DFT results

Q: What does r2SCAN+D3(BJ) give for a two-dimensional (2D) nanosheet of 1T-HfSe2 (No. 164) (thickness of 3 layers)?
A: The CBM depth below vacuum is 5.00 eV.

Task: estimate the HSE06@PBE result for a two-dimensional (2D) nanosheet of MgAl2H8.
Answer: CBM depth below vacuum 2.69 eV

In experiments on GaAs (F-43m), the electron affinity is 4.07 eV (p-type).
Q: What does r²SCAN give for the (0001) surface of GaAs (R-3m) (6.7 Å film)?
A: The CBM depth below vacuum is 3.67 eV.

In the lab, TiO2 (rutile, P42/mnm) shows an electron affinity of 3.9 eV (approximate).
Q: What does WC give for the (100) facet of rutile (TiO2) (4.6 Å thin film)?
A: The CBM depth below vacuum is 4.91 eV.

Task: estimate the HSE03 result for a two-dimensional (2D) nanosheet of BiSb3O4Br4 (remark: doubtful).
Answer: CBM depth below vacuum 4.73 eV

Task: estimate the LAK result for the (100) facet of ordered In0.5Ga0.5S (No. 31) (5.7 Å thin film).
Answer: CBM depth below vacuum 4.91 eV

Q: What does GGA-PBEsol give for the (001) facet of ordered Ge0.8Si0.2 (No. 12) (slab thickness 16.5 Å, H-passivated)?
A: The CBM depth below vacuum is 3.80 eV.

Q: What does DFT-LDA give for a two-dimensional (2D) nanosheet of InS?
A: The CBM depth below vacuum is 4.66 eV.

Task: estimate the PBEsol0 result for the (11-20) facet of ordered Cd0.5Zn0.5O (No. 156) (16.8 Å thin film).
Answer: CBM depth below vacuum 4.48 eV

Task: estimate the DFT-LDA result for a two-dimensional (2D) nanosheet of CdI2-type HfS2 (thickness of 4 layers).
Answer: CBM depth below vacuum 5.51 eV

Task: estimate the PBE+D3(BJ) result for a sheet of TiSn2S4Se2 (Cm) (2 layers) (remark: doubtful).
Answer: CBM depth below vacuum 5.89 eV

Q: What does r²SCAN give for the (11-20) facet of YAlInN3 (No. 156) (6.5 Å thin film)?
A: The CBM depth below vacuum is 3.65 eV.

Q: What does GGA-PBEsol give for the (010) facet of ordered Sn0.5Si0.5O2 (No. 65) (6.5 Å thin film)?
A: The CBM depth below vacuum is 6.05 eV.

Q: What does DFT-LDA give for the (11-20) surface of BaCO3 (R3m) (5.4 Å film)?
A: The CBM depth below vacuum is 1.54 eV.

Task: estimate the GGA-PBEsol result for the (11-20) facet of TiSiC2 (No. 156) (8.1 Å thin film).
Answer: CBM depth below vacuum 3.40 eV

Task: estimate the DFT-LDA result for the (001) surface of AlPO4 (P21) (4.5 Å film).
Answer: CBM depth below vacuum 3.02 eV

As measured, SnS2 (P-3m1) has an electron affinity of 4.16 eV (single crystal, 300 K, slight surface contamination, possible band bending, XPS and IPES).
Q: What does r2SCAN+D3(BJ) give for a sheet of 2H-SnS2 (P-3m1) (3 layers)?
A: The CBM depth below vacuum is 5.14 eV.

In experiments on Ga2O3 (C2/m), the electron affinity is 4 eV.
Task: estimate the GGA-PBEsol result for the (0001) facet of corundum-type Ga2O3 (9.0 Å thin film).
Answer: CBM depth below vacuum 4.07 eV

Q: What does GGA-PBE give for the (11-20) facet of ordered Ga0.5Al0.5Sb (No. 160) (11.0 Å thin film)?
A: The CBM depth below vacuum is 4.07 eV.

Q: What does GGA-PBEsol give for a two-dimensional (2D) nanosheet of Al3In2GaSe6 (remark: doubtful)?
A: The CBM depth below vacuum is 3.75 eV.

Task: estimate the DFT-LDA result for a two-dimensional (2D) nanosheet of GeBi2Te4 (No. 166) (thickness of 2 layers).
Answer: CBM depth below vacuum 4.53 eV

Task: estimate the WC result for the (100) facet of SnSi2 (No. 141) (slab thickness 6.1 Å, H-passivated).
Answer: CBM depth below vacuum 3.67 eV

Q: What does r2SCAN+D3(BJ) give for a two-dimensional (2D) nanosheet of Zr2TiSe6 (No. 12) (layer count 1)?
A: The CBM depth below vacuum is 5.35 eV.

Q: What does GGA-PBEsol give for the (001) facet of HfVO4 (No. 14) (5.1 Å thin film)?
A: The CBM depth below vacuum is 4.20 eV.

Q: What does HSE06@PBE give for a two-dimensional (2D) nanosheet of WMo3SSe7 (No. 8) (layer count 1) (remark: doubtful)?
A: The CBM depth below vacuum is 3.49 eV.

Task: estimate the HSE result for a two-dimensional (2D) nanosheet of ordered Hf0.5Zr0.5S2.
Answer: CBM depth below vacuum 5.09 eV

Task: estimate the HSE06@PBE result for a two-dimensional (2D) nanosheet of PtTe2.
Answer: CBM depth below vacuum 3.92 eV

Q: What does GGA-PBE give for a sheet of WS2?
A: The CBM depth below vacuum is 3.87 eV.

Q: What does PBE+D3(BJ) give for a two-dimensional (2D) nanosheet of beta-ZrNCl (layer count 1)?
A: The CBM depth below vacuum is 4.75 eV.

Q: What does WC give for the (0001) facet of lonsdaleite Si (slab thickness 6.4 Å, H-passivated)?
A: The CBM depth below vacuum is 3.61 eV.

Q: What does vdW-DF2 give for a two-dimensional (2D) nanosheet of W2MoS3Se3 (No. 8) (layer count 1) (remark: doubtful)?
A: The CBM depth below vacuum is 4.15 eV.

Measurements on SnO2 (P42/mnm) find an electron affinity of 4.9 eV.
Q: What does HSE give for the (001) facet of rutile SnO2 (4.9 Å thin film)?
A: The CBM depth below vacuum is 5.58 eV.